Within optB88-vdW//rev-vdW-DF2, the reaction HfF* + H* → Hf* + HF* on Si-terminated HfSi(210) (axes b < c < a) (remark: this method puts whole depositions too far uphill) is found to have a surface reaction energy ΔE, each adsorbate in its own cell of 2.37 eV.
the CHOH* → HCO* + H* step on a θ-CuAl₂(101) slab with mixed Al/Cu termination was studied in r2SCAN+rVV10//rev-vdW-DF2 (remark: not checked against measurements; the surface itself rearranges), where its surface reaction energy ΔE, each adsorbate in its own cell equals -0.75 eV.
the reaction Ti(CH3)(Cp)* → Ti(Cp)* + CH3* on Si/Ti-terminated C54-TiSi2(131) (axes a < b < c) was studied in r2SCAN+rVV10//rev-vdW-DF2 (remark: this method puts whole depositions too far uphill), where its surface reaction energy ΔE, each adsorbate in its own cell equals 0.58 eV.
Within RPBE//rev-vdW-DF2, H₂* → 2 H* on aluminum/iridium-terminated IrAl(110) precovered with 4.9 iodine atoms per square nanometre (A = 1.02 nm²) (remark: not checked against measurements; it may split as it lands) is found to have a surface reaction energy ΔE, each adsorbate in its own cell of -0.39 eV.
the reaction CH3* → CH2* + H* on Si-terminated tetragonal WSi2(112) precovered with 4.8 CH3 per nm² (A = 1.24 nm²) was studied in RPBE//rev-vdW-DF2 (remark: not checked against measurements), where its surface reaction energy ΔE, each adsorbate in its own cell equals -0.14 eV.
Within RPBE//r2SCAN+rVV10, the etch step (*Ge)3GeBr + Cl2(g) → (*Ge)2GeBrCl + *GeCl (Cl2 breaking the Ge-Ge back bond) on (111) surface of germanium with one Br atop every top-layer Ge atom (cell area 1.25 nm²) (remark: not checked against measurements; an adsorbed atom ends beneath the surface) is found to have a reaction energy from the separated reactants to the product, at the best site found of 2.02 eV.
Within rev-vdW-DF2//r2SCAN+rVV10, the etch step (*Si)3SiBr + F(g) → Si-F-Si, with the radical bridging the two atoms whose bond has parted (F• breaking the Si-Si back bond) on (111) surface of silicon with one Br atop every top-layer Si atom (cell area 1.15 nm²) (remark: not checked against measurements; its electronic state is in doubt) is found to have a reaction energy relative to the separated reactants of -2.52 eV.
Within HSE06-D3(BJ)//r2SCAN+rVV10 with a ωB97M-V cluster correction, the etch step (*N)2SiF2 + HF(g) + HF(g) → (*N)SiF3 + *NH + HF(g) (HF breaking the Si-N back bond, with a second HF as the proton's relay; once the site has reacted with 1 HF) on amorphous Si3N4 with 4.3 NH2 and 4.3 NH per nm² (at the Si that starts bonded to F at 1.59, F at 1.61, N at 1.73 and N at 1.75 Å, whose 1.73 Å bond breaks, 1.16 nm² cell) (remark: not checked against measurements; its edge-sharing tetrahedra may be unusually reactive; one patch of a glass that a learned potential made; one site of one small amorphous model; the surface is metastable, as it has a lower form) is found to have a net energy change from isolated reactants to isolated products of -0.17 eV and an adsorbed product complex energy with respect to the isolated reactants of -0.90 eV.
The etch step *TiCl2 + HCl(g) → *TiCl2-Cl + H (on 1 O), where Cl is shared with Ti (HCl splitting its H-Cl bond) on chlorinated rutile TiO2(110), with 2.6 terminal Cl and 2.6 bridging Cl per nm² (at a site where one Ti atom starts bonded to O at 1.83, O at 1.84, O at 1.96, O at 2.01, Cl at 2.47, Cl at 2.50 Å, 1.15 nm² cell) was studied in r2SCAN+rVV10 (remark: not checked against measurements; includes the strain of a crowded layer; other bonds change too; sensitive to the slab's thickness; the product isn't quite the equation's), where its reaction energy relative to the separated reactants equals -0.27 eV.
Within RPBE//r2SCAN+rVV10, the reaction SiH3* + H* → SiH4(g) (recombinative desorption) at an adatom and the nearest rest atom (N-SiH3 and In-H) on otherwise hydrogen-covered (0001) surface of InN in its (2 × 2) reconstruction with nitrogen adatoms (surface supercell of 1.30 nm²) (remark: not checked against measurements; the reference surface relaxed to a lower form) is found to have a reaction energy ΔE before by-product desorption, products adsorbed of 2.46 eV.
the reaction Al(C2H5)(Cp)* → Al(C2H5)* + (Cp)* on Al/Sc-terminated Al3Sc(111) was studied in optB88-vdW//rev-vdW-DF2 (remark: this method puts whole depositions too far uphill), where its surface reaction energy ΔE, each adsorbate in its own cell equals -0.85 eV.
Within r2SCAN+rVV10//rev-vdW-DF2, the dissociation of adsorbed CH₃CHCHC into adsorbed CH₂CHCHC and H on Ir(100) (remark: not checked against measurements) is found to have a surface reaction energy ΔE, each adsorbate in its own cell of -0.33 eV.
The reaction Si-CH3 + CH3OH → Si-OCH3 + CH4 of one molecule with one Si-CH3 bond in hydrogenated amorphous silicon carbide (SiC:H) with 42% H (modelled as Si40C44H60) (mean over 3 typical bonds) was studied in r2SCAN on r2SCAN+rVV10 geometries (remark: the same calculation in r2SCAN+rVV10 missed its lab check on reaction energies; the glass is a bond-switching model), where its reaction energy ΔE (from the isolated molecule and bare glass, byproduct released as gas, negative if favorable) equals -1.18 eV.
CH₃CH₂OH* → CH₂CH₂OH* + H* on Mo(110) already carrying 1.8 × 10¹⁴ CH₂CHCHCH₂/cm² (A = 1.12 nm²) was studied in optB88-vdW//rev-vdW-DF2 (remark: not checked against measurements; the layer has a lower arrangement that the search missed), where its surface reaction energy ΔE, each adsorbate in its own cell equals -0.40 eV.
Hf(NH₃)I(ads) → Hf(NH₂)I(ads) + H(ads) on HfN(100) with mixed Hf/N termination was studied in optB88-vdW//rev-vdW-DF2 (remark: this method puts whole depositions too far uphill), where its surface reaction energy ΔE, each adsorbate in its own cell equals -1.88 eV.
The etch step *PH2 + *PH → *P + PH3(g) (PH3 forming from PH2 and a neighbouring PH; once the site has reacted with 3 HCl) on bare InP(110) (1.47 nm² cell) was studied in HSE06-D3(BJ)//r2SCAN+rVV10 (remark: not checked against measurements; the initial surface may have a lower form; the reference surface relaxed to a lower form), where its E_rxn to the isolated products equals 1.52 eV and its E_rxn to the adsorbed product state equals 0.18 eV.
Within r2SCAN+rVV10//rev-vdW-DF2, the reaction Al(CH3)ClI* → Al(CH3)I* + Cl* on Al-terminated D023-ZrAl3(110) (remark: this method puts whole depositions too far uphill) is found to have a surface reaction energy ΔE, each adsorbate in its own cell of -0.02 eV.
Within optB88-vdW//rev-vdW-DF2, CH₂CCHCCH* → CH₂CCH* + CHC* on Al-terminated NiAl(100) (remark: not checked against measurements) is found to have a surface reaction energy ΔE, each adsorbate in its own cell of -0.23 eV.
Within RPBE//rev-vdW-DF2, the reaction Ni(CH3NC(CH3)NCH2)* → Ni* + CH3NC(CH3)NCH2* on Al-terminated Ni2Al3(10-11) (remark: this method puts whole depositions too far uphill) is found to have a surface reaction energy ΔE, each adsorbate in its own cell of -0.38 eV.
the reaction Cu(acac)2* → Cu(acac)* + acac* on Al/Cu-terminated η2-CuAl(001) (axes b < c < a) (acac: acetylacetonate) was studied in RPBE//rev-vdW-DF2 (remark: this method puts whole depositions too far uphill), where its surface reaction energy ΔE, each adsorbate in its own cell equals -0.93 eV.
The etch step CF4(g) → CF3 (on 2 Ru) + F (on 1 Al and 1 Ru) (CF4 breaking its C-F bond) on RuAl (110) surface, no adsorbates (cell area 1.00 nm²) was studied in r2SCAN+rVV10 (remark: not checked against measurements; its electronic state is in doubt; r2SCAN+rVV10's magnetism here may be an artefact), where its reaction energy relative to the separated reactants equals -1.40 eV.
Within r2SCAN+rVV10//rev-vdW-DF2, CH₃CH₂OH* → CH₂CH₂OH* + H* on Ru(0001) already carrying 2.9 × 10¹⁴ PF₃/cm² (A = 1.02 nm²) (remark: not checked against measurements) is found to have a surface reaction energy ΔE, each adsorbate in its own cell of -0.26 eV.
the splitting of surface-bound Si₂H₆ into adsorbed SiH₃SiH₂ and one hydrogen adatom on the silicon-terminated (110) face of Mo₃Si precovered with 7.4 bromine atoms per square nanometer (A = 1.35 nm²) was studied in RPBE//rev-vdW-DF2 (remark: not checked against measurements; the layer rearranges into a higher form than its reference, and a lower one may exist; an adsorbed state may be short-lived), where its surface reaction energy ΔE, each adsorbate in its own cell equals 1.01 eV.
the reaction Ni(iPr-amd)2* → Ni(CH3CH(CH2)NC(CH3)NCH(CH3)CH3)(iPr-amd)* + H* on Ni/Si-terminated NiSi(010) (axes b < a < c) (iPr-amd: N,N'-diisopropylacetamidinate) was studied in r2SCAN+rVV10//rev-vdW-DF2 (remark: this method puts whole depositions too far uphill; the surface itself rearranges), where its surface reaction energy ΔE, each adsorbate in its own cell equals -1.76 eV.
Within rev-vdW-DF2 on r2SCAN+rVV10 geometries, the reaction Si-O + H2S → Si-SH + H-O of one molecule with one Si-O bond in amorphous SiOCN containing 11 atomic percent hydrogen (modeled as Si₄₀O₄₀N₁₈C₁₀H₁₄) (breaking one 1.63 Å bond, chosen for its low saddle-point energy, between an attacked Si with 4 O ligands and a leaving O linking 2 Si at an angle of 156°) (remark: the same calculation in r2SCAN+rVV10 missed its lab check on reaction energies; the glass is a bond-switching model) is found to have a product-state energy with the free molecule plus empty glass as the zero of energy (negative = more stable) of 0.25 eV.
Within r2SCAN+rVV10//rev-vdW-DF2, tmeda* dissociating to CH₃N(CH₂)CH₂CH₂N(CH₃)CH₃* + H* on CoSi₂(110) (Co/Si-terminated) (tmeda: tetramethylethylenediamine) (remark: not checked against measurements) is found to have a surface reaction energy ΔE, each adsorbate in its own cell of -0.19 eV.
Within r2SCAN+rVV10, the reaction Mg-O + HCl → Mg-Cl + H-O of one molecule with one Mg-O bond in amorphous phase of MgSiO₃ (one scissile bond of 3.71 Å picked for a low-energy TS, attacked Mg centre bearing 5 O, departing O bearing 2 Si and 1 Mg at 66°, 116° and 143° to the scissile bond) (remark: this method missed its lab check on reaction energies; a learned potential made the glass; other bonds change too; the search is unsure in glasses with a metal; the molecule falls apart with no barrier; the attacked bond doesn't fully break; counted from a lower form of the glass) is found to have a product-state energy with the free molecule plus empty glass as the zero of energy (negative = more stable) of -0.85 eV.
Within RPBE//rev-vdW-DF2, the reaction cyclo[CH(SiI3)CHCHCHCH]* → (Cp)* + SiI3* on Si-terminated Mo5Si3(110) (remark: not checked against measurements) is found to have a surface reaction energy ΔE, each adsorbate in its own cell of 0.08 eV.
The reaction In (adatom) + Si (top layer) → In (top layer) + Si (adatom) (an adatom's exchange into the top layer) on bare Si(001)-(2×1) surface, biaxial strain +1.5% (surface supercell of 2.44 nm²) was studied in HSE06-D3(BJ)//r2SCAN+rVV10 (remark: not checked against measurements; its electronic state is in doubt), where its ΔE_rxn equals 0.61 eV.
Within r2SCAN+rVV10, the reaction Si-N + HBr → Si-Br + H-N of one molecule with one Si-N bond in amorphous hydrogenated silicon-rich nitride (SiN:H) with 13 atomic percent hydrogen (simulation cell Si₅₂N₅₆H₁₆) (at one 1.73 Å bond picked as typical, with the attacked Si bonded to 1 H and 3 N, and the leaving N to 1 H and 2 Si at angles of 107° and 149° to the bond) (remark: this method missed its lab check on reaction energies; the glass is a bond-switching model; the molecule falls apart with no barrier; the attacked bond doesn't fully break) is found to have a product-state energy with the free molecule plus empty glass as the zero of energy (negative = more stable) of -0.08 eV.
the reaction CHC(O)O* → CO2* + CH* on Pt(111) was studied in RPBE//rev-vdW-DF2 (remark: not checked against measurements), where its surface reaction energy ΔE, each adsorbate in its own cell equals -1.43 eV.
Within rev-vdW-DF2//r2SCAN+rVV10, the etch step (*NH)2(*O)SiF + HF(g) + NH3(g) → (*NH)2SiF2 + *OH + NH3(g) (HF breaking the Si-O back bond, with NH3 as the proton's relay; NH in place of two of the site's O neighbours) on α-cristobalite SiO2(101) with 4.9 single silanols per nm² (1.63 nm² cell) (remark: not checked against measurements) is found to have a net energy change from isolated reactants to isolated products of 0.09 eV and a reaction energy from separated reactants to separated products at the most favorable site found of -0.17 eV.